DFT results

formula & space group & case & method & remark & result \\
\hline
HfZrSi2O8 & C222 & - & r²SCAN & - & volume 11 Å³/atom \\
Pr2O3 & P-3m1 & [0001] axis strained uniaxially by +0.5% & HSE06 & - & net moment 0.8 μB/atom \\
Ge4SiC3 & P3m1 & - & r²SCAN & doubtful: it includes the strain energy of another functional's geometry & energy of formation 1.1 eV/atom \\
Pb2Ti2P3F3 & Pmmm & - & GGA-PBEsol & - & volume 17 Å³/atom \\
SrAl2Si2 & P-3m1 & at 3 GPa & AM05 & - & density of states within about 0.2 eV of the Fermi level 0.152 states/eV per atom \\
Al4P2AsSb & Cm & - & GFN1-xTB (tight binding) & - & volume 22 Å³/atom \\
Ir5B4 & P63/mmc & - & GGA-PBEsol & - & density of states within about 0.4 eV of the Fermi level 0.395 states/eV per atom \\
TaNb2VO10 & Pm & - & CHGNet 0.3.0 (machine-learned potential) & - & volume 14 Å³/atom \\